Calculated properties

PET-MAD-S 1.6 (machine-learned potential) predicts that Ba2SnPb3Te6 in Cm has an E_form of -1.0 eV atom⁻¹.

vdW-DF3-opt2 gives a freestanding sheet of AgP2F12 in P-1 (2 layers) an E_vac − E_F of 9.7 eV.

MS-B86bl predicts that a freestanding sheet of ZrSnS2Se2 in Pmn21 (3 layers) has an E_vac − E_CBM of 5.9 eV.

DFT-r2SCAN gives Mg8C8GeN15 in C2/m (far pair) a total spin moment m_s of the cell of 2 μ_B, a maximum local spin moment of 0.093 μ_B and a defect–defect interaction energy (negative if attractive) of -0.195 eV.

DFT-r2SCAN predicts that a neutral S vacancy in Cd5S2Se3 in I-4m2 (30-atom cell, from the pure elements) has a formation enthalpy of 3.1 eV.

DFT-PBEsol predicts that Ca4O3F2 in C2/m has a Debye temperature from elastic constants of 510.9 K.

SOGGA predicts that α-GaBr2 in Pnna has a computed band gap of 2.9 eV.

v2-sregTM gives PdNi2InSb in P3m1 a mean density of states in a window of roughly ±0.2 eV centred on E_F of 0.539 states/eV per atom.

DFT-HSE06 predicts that a neutral Ga vacancy in SrGa2S2Se2 in Cccm (42-atom cell, from the pure elements) has a formation enthalpy of 4.8 eV.

optPBE-vdW gives the (110) surface of LaYInGa in P4mm (5.2 Å film) an E_vac − E_F of 3.3 eV.

DFT-PBEsol predicts that Pd4MnPt5Ni4 in Amm2 has a cell volume per atom of 13 Å3/atom.

MS-PBEl predicts that AgInSbS4 in Imma has a mean density of states in a window of roughly ±0.4 eV centred on E_F of 0.318 states/eV per atom.

DFT-r2SCAN gives a Sc-on-Hf substitution in Hf2Ni2AlSb in Fdd2 (1 in 8) a lattice parameter a of 8.488 Å, a unit-cell parameter b of 8.451 Å, a c-axis length of 12.01 Å, a mean dopant–neighbour distance over the 10 closest atoms of 2.848 Å and a relative change in volume per atom of 0.475 %.

DFT-HSE06 gives Heusler TaCo2Al (remark: doubtful) a spin polarisation near the Fermi level of 54.28 %.

v2-sregTM gives the (001) surface of MnGaSn in I4/mmm (12.2 Å film) a magnetic moment per atom of 0.8 μ_B/atom.

DFT-r2SCAN predicts that the (110) surface of MgRuCoGe in F-43m (18.8 Å film) has a γ_surf of 1.7 J/m2.